r2SCAN gives Br2 Rb1 (C2/m) a mean distance from the Rb site to its 9 nearest neighbours of 3.660 Å.